Calculated properties

scheelite-type barium tungstate [I41/a] | DD-r²SCANH | theoretical band gap: 8.01 eV